compound & space group & case & method & remark & result \\
\hline
orthorhombic NiCo$_2$Ge$_6$ & Immm & (031) surface plane & PET-MAD, on structures that it relaxed and DFT didn't & on (031), next to Ni & MLIP activation barrier E$_a$ for H$_2$ dissociation from the gas phase at MLIP-optimized geometries 0.50 eV \\
Heusler InMnPd$_2$ & - & (110) surface plane & PET-MAD, on structures that it relaxed and DFT didn't & on (110) & MLIP activation barrier E$_a$ for H$_2$ dissociation from the gas phase at MLIP-optimized geometries 0.00 eV \\
monoclinic Ge$_2$MoO$_6$ & C2/m & (010) surface plane & PET-MAD, on structures that it relaxed and DFT didn't & on (010), nearest to Ge & MLIP activation barrier E$_a$ for H$_2$ dissociation from the gas phase at MLIP-optimized geometries 0.93 eV; MLIP transition-state energy for H$_2$ dissociation on MLIP-relaxed structures 0.93 eV; co-adsorption energy of neighbouring H$_2$ fragments from a machine-learning interatomic potential at its own optimised geometries 0.04 eV \\
trigonal Al$_7$In$_5$N$_7$ & P3m1 & (0001) surface plane & PET-MAD, on structures that it relaxed and DFT didn't & on the first side of (0001), next to In & MLIP activation barrier E$_a$ for H$_2$ dissociation from the gas phase at MLIP-optimized geometries 1.38 eV; MLIP transition-state energy for H$_2$ dissociation on MLIP-relaxed structures 1.38 eV; co-adsorption energy of neighbouring H$_2$ fragments from a machine-learning interatomic potential at its own optimised geometries 1.01 eV \\
Pd18P23S13 & P1 & (001) surface & PET-MAD, on structures that it relaxed and DFT didn't & on the second side of (001), next to S & MLIP activation barrier E$_a$ for H$_2$ dissociation from the gas phase at MLIP-optimized geometries 1.32 eV; MLIP transition-state energy for H$_2$ dissociation on MLIP-relaxed structures 1.32 eV; co-adsorption energy of neighbouring H$_2$ fragments from a machine-learning interatomic potential at its own optimised geometries 0.20 eV \\
rhombohedral NbSc$_{15}$Bi$_{12}$Ca$_{16}$S$_{20}$ & R3m & (01$\bar{1}$8) surface plane & PET-MAD, on structures that it relaxed and DFT didn't & on the Ca3Bi2Sc2S4 side of (01−18), next to Bi and Sc & MLIP activation barrier E$_a$ for H$_2$ dissociation from the gas phase at MLIP-optimized geometries 1.45 eV; ΔE‡(H$_2$* dissociation, MLIP//MLIP) 1.67 eV; MLIP transition-state energy for H$_2$ dissociation on MLIP-relaxed structures 1.45 eV; co-adsorption energy of neighbouring H$_2$ fragments from a machine-learning interatomic potential at its own optimised geometries 1.27 eV \\
monoclinic Co$_4$Ge$_3$As & Pm & (011) surface plane & PET-MAD, on structures that it relaxed and DFT didn't & on the GeAs side of (011), with the saddle 0.17 eV below the gas & MLIP activation barrier E$_a$ for H$_2$ dissociation from the gas phase at MLIP-optimized geometries 0.00 eV \\
monoclinic IrRh$_2$S$_4$ & C2/m & (100) surface plane & PET-MAD, on structures that it relaxed and DFT didn't & on (100), next to Rh & MLIP activation barrier E$_a$ for H$_2$ dissociation from the gas phase at MLIP-optimized geometries 0.28 eV; ΔE‡(H$_2$* dissociation, MLIP//MLIP) 0.38 eV; MLIP transition-state energy for H$_2$ dissociation on MLIP-relaxed structures 0.28 eV; co-adsorption energy of neighbouring H$_2$ fragments from a machine-learning interatomic potential at its own optimised geometries -0.04 eV \\
hexagonal Cu$_3$Pd$_{12}$Sb$_4$ & P6$_3$/m & (0001) surface plane & PET-MAD, on structures that it relaxed and DFT didn't & on (0001), with the saddle 0.16 eV below the gas & MLIP activation barrier E$_a$ for H$_2$ dissociation from the gas phase at MLIP-optimized geometries 0.00 eV \\
orthorhombic Ti$_5$Na$_2$O$_{10}$ & Cmcm & (001) surface plane & PET-MAD, on structures that it relaxed and DFT didn't & on (001), next to O and Ti & MLIP activation barrier E$_a$ for H$_2$ dissociation from the gas phase at MLIP-optimized geometries 1.92 eV; ΔE‡(H$_2$* dissociation, MLIP//MLIP) 2.06 eV; MLIP transition-state energy for H$_2$ dissociation on MLIP-relaxed structures 1.92 eV; co-adsorption energy of neighbouring H$_2$ fragments from a machine-learning interatomic potential at its own optimised geometries 1.92 eV \\
SrRu2P2 & I4/mmm & (001) surface & PET-MAD, on structures that it relaxed and DFT didn't & on (001), next to P and Sr & MLIP activation barrier E$_a$ for H$_2$ dissociation from the gas phase at MLIP-optimized geometries 0.95 eV; MLIP transition-state energy for H$_2$ dissociation on MLIP-relaxed structures 0.95 eV; co-adsorption energy of neighbouring H$_2$ fragments from a machine-learning interatomic potential at its own optimised geometries 0.91 eV \\